Computed values

Calculations on a substitutional Ti dopant (Ti_{Co}) in Co (cobalt) (space group Fm-3m) with DFT (PBEsol) (remark: the same calculation in RPBE missed its lab check) yield a relaxation volume of 2.9 Å³, a slope of the formation energy with tensile biaxial strain in the (111) plane of -64 meV/% and a slope of the formation energy with tensile strain under uniaxial stress along [100] of -12 meV/%.

Calculations on the conversion of SiH4* + Cl* into SiH3* + HCl* on the Si-terminated IrSi(011) slab (bulk cell with b < a < c) with harmonic transition-state theory on rev-vdW-DF2 (remark: this method missed its lab check on barriers) yield a log10 of the forward rate constant in s⁻¹ (200 °C, per site at unit coverages) of -0.9, a log10 of the forward rate constant in s⁻¹ (300 °C, per site at unit coverages) of 1.3, a log10 of the forward rate constant in s⁻¹ (400 °C, per site at unit coverages) of 2.9 and a log10 of the backward rate constant in s⁻¹ (300 °C, per site at unit coverages) of 0.9.

Calculations on CH3N(CH2)CHC(CH2)O* + O* → CH2N(CH2)CHC(CH2)O* + OH* on Cu(111) with rev-vdW-DF2 (remark: this method missed its lab check) yield an activation barrier from the separately adsorbed reactants of 0.54 eV.

With RPBE on rescaled r2SCAN geometries, we obtain for a freestanding [110]-oriented nanowire, 0.61 nm in diameter, of Al3Ti (titanium trialuminide) (space group I4/mmm) (D022 structure, 10 atoms per repeat, as Al7Ti3, 300 K, current along the wire) (remark: not checked against measurements) a ballistic conductance (Fermi level shifted by -0.2 eV) of 2.01 G₀, a ballistic conductance (Fermi level shifted by -0.1 eV) of 2.17 G₀, a ballistic conductance (Fermi level shifted by +0.1 eV) of 2.86 G₀ and a ballistic conductance (Fermi level shifted by +0.2 eV) of 2.55 G₀.

Calculations on heavily antimony-doped 4H-SiC (P6_3mc) with 1.56% silicon-site substitution (7.6×10²⁰ cm⁻³) (neutral dopant in a periodic supercell, hexagonal site with 4 C neighbors, undoped r2SCAN lattice parameters, 3m site symmetry, without SOC) with HSE06 on r2SCAN geometries (remark: this method missed its lab check; another form is close in energy, and other methods may prefer it) yield an optical effective mass along c (undoped host with as many electrons in rigid bands) of 0.559 m_e and an optical effective mass perpendicular to c (undoped host with as many electrons in rigid bands) of 0.364 m_e.

With r2SCAN-D4/SMD//B3LYP-D4, we obtain for the aqueous cleavage of the P-O bond of PO(OH)2-OSi(OH)3 (a cluster model of phosphosilicate glass) by water (helped by H3PO4) (3 further explicit waters, etchant at 1 mol/L, associative path) (remark: this method missed its lab check; the change with temperature is unreliable) a log10 of the Eyring rate per bond in s⁻¹ (80 °C, 1 mol/L of etchant) of -2.5 and a log10 of the Eyring rate per bond in s⁻¹ (160 °C, 1 mol/L of etchant) of -0.9.

With r2SCAN meta-GGA, we obtain for polar orthorhombic (Pca21) ZrO2 with Ti on 9.38% of the cation sites (stress-free, one quasi-random Zr29Ti3O64 cell, single domain, axis 1 the long one and 3 along the polarization as counted from fluorite) (remark: not checked against measurements) a piezoelectric constant d33 of -2.5 pm/V, a piezoelectric constant d31 of -10.7 pm/V, a piezoelectric constant d32 of -3.0 pm/V, a piezoelectric constant d15 of -9.1 pm/V, a piezoelectric constant d24 of 9.4 pm/V and a piezoelectric constant d33,f of a clamped film (along c) of -5.47 pm/V.

With r2SCAN ΔSCF on r2SCAN+rVV10 geometries, we obtain for a C atom (bonded to 3 H and C; one of 3 alike) of intact adsorbed tBuCOOH on amorphous Al2O3 with 7.2 OH per nm² (coverage 0.90 per nm²) (remark: one small patch, and a learned potential made the glass; the surface is metastable, as it has a lower form) a core-level C 1s binding energy (from the vacuum level of the adsorbate-free surface, calibrated to one measured line) of 290.41 eV.

Calculations on an O vacancy near the interface of amorphous Al2O3 on amorphous InGa3Zn2O8 (2.6 Å into the amorphous InGa3Zn2O8 from interface 1, total charge 0, reaction: the O vacancy + H2 → 2 H on its cations) with HISS (remark: one path at one site in one model; not checked against measurements) yield an energy of the initial state relative to the neutral site alone and H2 in the gas of 0.36 eV, an energy of the transition state relative to the neutral site alone and H2 in the gas of 1.53 eV and an energy of the final state relative to the neutral site alone and H2 in the gas of 0.06 eV.

With r2SCAN+rVV10 on rescaled PBEsol geometries, we obtain for the step along [1-10] on the (110) surface of Ta (space group Im-3m) (unreconstructed, one layer high, from the vicinal (9 9 -2) surface with terraces 14.8 Å wide) (remark: this method missed its lab check) a step formation energy per period of 948 meV and a step formation energy per length of 203.1 meV/Å.

With rev-vdW-DF2//r2SCAN+rVV10, we obtain for WF6 adsorbed on aminated monoclinic HfO2 (001) with surface densities of 3.8 bridging NH2 and 3.8 bridging OH per nm² (undissociated, 0.95 molecules/nm²) (remark: not checked against measurements; the surface is metastable, as it has a lower form; at best metastable, as a reacted form is lower in r2SCAN+rVV10) an adsorption energy (negative if bound) of -0.85 eV.

With RPBE, we obtain for a regular Si-Si bond near the interface of Si4O5N2 on Si(001) (0.1 Å into the amorphous Si4O5N2 from interface 2, total charge 0, reaction: Si-Si + H2 → Si-H + H-Si) (remark: one path at one site in one model; more than one step, with one saddle converged; not checked against measurements) an energy of the transition state relative to the neutral site alone and H2 in the gas of 2.50 eV.

With LAK + Boltzmann transport, we obtain for hcp Ru(0001) under a monolayer of hexagonal BN (lateral cell area of 101 Å²) (remark: the same calculation in r2SCAN missed its lab check) a diffuseness 1 - p of electron scattering (share of drift momentum lost, 0 if specular) of 0.039 and an added resistivity times thickness per surface of a thick film of 0.28 μΩ cm nm.

With DFT-LDA, we obtain for LaLuO3 perovskite (monodomain P21/m phase under +1% (001) epitaxial strain, pseudocubic axes chosen so that a ≤ b, 0 K, lattice vectors fixed) (remark: not checked against measurements) a lowest principal static permittivity of 25.1, a middle principal static permittivity of 30.1 and a highest principal static permittivity of 35.9.

With RPBE//rev-vdW-DF2, we obtain for Ru(cod)(CO)2 adsorbed on Ru(0001) (cod: 1,5-cyclooctadiene) (remark: the same calculation in rev-vdW-DF2 missed its lab check) a formation energy (against Ru(s), CH4(g), H2O(g) and H2(g)) of 12.24 eV.

Calculations on a neutral N atom interacting with a neutral Na atom in vacuum (Φ = V/V_C, with V_C the bare-nucleus Coulomb repulsion, lowest electronic state found) with scalar-relativistic r2SCAN (remark: not checked against measurements) yield a screening function (0.7 Å apart) of 0.0459, a screening function (0.8 Å apart) of 0.0325, a screening function (0.9 Å apart) of 0.0239, a screening function (1 Å apart) of 0.0180, a screening function (1.1 Å apart) of 0.0138 and a screening function (1.2 Å apart) of 0.0106.

Calculations on N2H4 adsorbed on the clean C54 TiSi2(001) surface (undissociated, 0.64 molecules/nm²) with RPBE (remark: not checked against measurements; the thin slab distorts; the surface is metastable, as it has a lower form) yield an adsorption energy (negative if bound) of -0.84 eV.

Calculations on antisite In on the As sublattice (In_{As}) in CuAu-type InGaAs2 (In and Ga in alternate (001) planes (the real alloy is mostly random), charge 0, atom: As with 2 Ga at 2.51 Å and 2 In at 2.69 to 2.74 Å, 3.9 Å from the defect) with PBEsol ΔSCF on r2SCAN geometries (remark: such values missed their lab check; one k-point can split like atoms by about 0.3 eV) yield a core-level As 3d binding-energy shift (relative to the perfect crystal) of 0.11 eV.

With r2SCAN-D4//ωB97X-D3(BJ), we obtain for gaseous MoO(acac)⁻ (singlet, anion of: (acetylacetonato)oxomolybdenum) (remark: the triplet is spin-contaminated, so the true gap may differ much) an electronic energy of the triplet relative to the singlet of 0.01 eV.

With HSE06 hybrid DFT, we obtain for a Pt atom occupying a Si lattice site (Pt_{Si}) in 4H-silicon carbide (most favourable atomic arrangement for each defect charge) (remark: the spin is unsure; not checked against measurements) a transition level above the valence band top at a hydrostatic volume change of -1.5% (0/-1) of 1.772 eV, a transition level above the valence band top at a hydrostatic volume change of +1.5% (0/-1) of 1.730 eV, a transition level above the valence band top at -2% biaxial strain in the (001) plane (0/-1) of 1.768 eV, a transition level above the valence band top at +2% biaxial strain in the (001) plane (0/-1) of 1.612 eV, a transition level above the valence band top at -1% strain under uniaxial stress along [100] in the most favourable orientation (0/-1) of 1.741 eV and a transition level above the valence band top at +1% strain under uniaxial stress along [100] in the most favourable orientation (0/-1) of 1.742 eV.

With HSE06 ΔSCF on r2SCAN+rVV10 geometries, we obtain for a surface Ge atom (bonded to 3 Ge, and to N of the adsorbate; 0.6 Å below the adsorbate-free surface's top heavy atom; one of 3 alike) beside the adsorbed product of the step Hf(NEtMe)4 → Hf(NEtMe)3* + NEtMe* on bare Ge(100) p(2×2) surface with tilted dimers (θ = 0.78 nm⁻²) (remark: its lab check passed, but had no case like this; a 3p hole stands in for the 3d one; the product may have lower forms) a core-level Ge 3d5/2 binding energy (from the vacuum level of the adsorbate-free surface, calibrated to one measured line) of 34.16 eV and a core-level Ge 3d5/2 binding-energy shift (relative to the substrate's own line) of 0.34 eV.

Calculations on the aqueous cleavage of the Si-O bond of Si(OH)2-O in the ring Si(OH)2O(Si(OH)2O) (a cluster model of strained SiO2) by F⁻ (explicit solvation by 3 further H2O, 1 mol dm⁻³ etchant, by an associative mechanism) with DLPNO-CCSD(T)/CBS//B3LYP-D4 plus ωB97M-V/SMD solvation (remark: this method missed its lab check; the change with temperature is unreliable) yield a log10 of the Eyring rate per bond in s⁻¹ (80 °C, 1 mol/L of etchant) of 7.1.

With DFT-LDA, we obtain for a MoS2/MoS2/WS2 trilayer (bottom to top) with AbA CaC AcA stacking (stacking order: bottom → top, anions: uppercase, in-plane lattices: strained to match) (remark: not checked against measurements) a theoretical band gap of 0.98 eV.

With PBEsol + Boltzmann transport with a constant mean free path, we obtain for SrNi2P4 (space group Fddd) (r2SCAN structure, axes a < b < c) (remark: the same calculation in r2SCAN missed its lab check) an ordinary weak-field Hall coefficient at 295 K (negative if electron-like) (field along a) of 1.01 ×10⁻¹⁰ m³/C, an ordinary weak-field Hall coefficient at 295 K (negative if electron-like) (field along b) of -2.93 ×10⁻¹⁰ m³/C, an ordinary weak-field Hall coefficient at 295 K (negative if electron-like) (field along c) of -0.374 ×10⁻¹⁰ m³/C and an ordinary weak-field Hall coefficient at 295 K (negative if electron-like) (averaged over directions) of -0.763 ×10⁻¹⁰ m³/C.